r²SCAN gives LaAu8Ga4 (I4/mmm) a bare Drude plasma energy of 5.41 eV, a lowest principal unscreened plasma frequency of 4.94 eV, a ħω of the lowest plasmon of 11.42 eV, a negative of the ratio of the real to the imaginary part of the permittivity at 633 nm of 1.0, a total solar absorptance of an opaque surface of 27 % and a light transmittance τv of a 10 nm layer of 27 %.
r²SCAN gives Sc4C2As (Cmcm) an EFG tensor eigenvalue Vzz for C of -0.40 ×10²¹ V/m², an asymmetry parameter of the electric field gradient at C of 0.87, an EFG tensor eigenvalue Vzz for As of -7.94 ×10²¹ V/m², an asymmetry parameter of the electric field gradient at As of 0.13, a magnitude of CQ(As) of 59.7 MHz and a highest ν_NQR(As) of 29.9 MHz.
r2SCAN + spin-orbit coupling predicts that C6H28As4N2O20Zn4 (P-1) has a spin splitting of the valence band of 0.00 meV, a linear-in-k valence-band spin-splitting parameter of 0.00 eV Å, a spin-splitting energy ΔE (CB) of 0.00 meV and a spin-splitting coefficient αCB of 0.00 eV Å.
r2SCAN+rVV10 predicts that K3NaTl2Br6 (C2/m) has a 3p-projected electron count per K site in the occupied bands of 6.0, an occupied K 3p band center relative to the valence band maximum of -12.28 eV, a 6s-projected electron count per Tl site in the occupied bands of 1.9, an occupied Tl 6s band center relative to the valence band maximum of -3.24 eV, a 6p-projected electron count per Tl site in the occupied bands of 0.8 and a 4p-projected electron count per Br site in the occupied bands of 5.6.
HSE gives Tl3Sc3PaS8 (R-3m) a calculated minimum direct band gap of 0.93 eV.
r²SCAN predicts that Pb3IrO7 (Cmcm) has an electron DOS effective mass of 2.1 mₑ, an effective density of states in the conduction band at 300 K of 7.8e+19 cm^-3, an energy separation to the next conduction band of the same spin of 0.20 eV, a valence-band hole effective mass of 0.89 mₑ, a hole DOS effective mass of 3.3 mₑ and an effective valence band density of states (300 K) of 1.5e+20 cm^-3.
r2SCAN+rVV10 predicts that PbInSbBr6 (P-31c) has a V/N of 36.6 Å³/atom.
r2SCAN+rVV10 gives HgCd4Se5 (R3m) an elastic constant C11 of 77.8 GPa, an elastic constant C12 of 44.4 GPa, an elastic constant C13 of 39.6 GPa, an elastic constant C33 of 81.7 GPa, an elastic constant C44 of 12.1 GPa and an elastic constant C14 of -6.4 GPa.
r2SCAN+rVV10 shifted to the HSE06 gap gives diindium pentatelluride (I4/m) a calculated optical absorption onset relative to Eg of 0.10 eV, an E_onset (direct absorption, α = 10/μm) of 2.04 eV, an absorption coefficient at 589 nm from direct transitions of 11 per μm and a theoretical maximum power conversion efficiency of a 0.5 μm thick solar cell from direct absorption of 27.5 %.
r2SCAN+rVV10 shifted to the HSE06 gap predicts that CsPrS2 (P63/mmc) has a RI (long-wavelength limit) of 2.18, an optical permittivity ε_opt of 4.73, an index of refraction at 589 nm of 2.28, a long-wavelength refractive-index anisotropy of 0.074, a birefringence at 589 nm of 0.092 and an Abbe number of 14.
r2SCAN+U gives Fe2IrO6 (Pnnm) an average net Bader charge per Fe atom of 1.96 e, an average net Bader charge per Ir atom of 2.26 e and an average net Bader charge per O atom of -1.03 e.
r2SCAN+U+rVV10 predicts that NaAgMn2Br6 (R3) has a convex hull distance ΔE_hull of 44 meV atom⁻¹ and a density of 4.55 g cm⁻³.
r²SCAN gives Sc2Pd2Ag (P4/mbm) a hyperbolic bandwidth of 0.00 eV and an absorptive part ε2 of the interband dielectric function averaged from 800 to 2500 nm of 34.
r²SCAN predicts that HfCo2RuB (P4/mmm) has a magnetic moment of 0.00 Bohr magnetons per atom.
r2SCAN+rVV10 gives 1T-vanadium(IV) sulfide (P-3m1) a magnitude of CQ(S) of 6.37 MHz and a highest ν_NQR(S) of 3.19 MHz.
r2SCAN+rVV10 gives C15H6F4INO (P21) a me*[100] of 2.0 mₑ.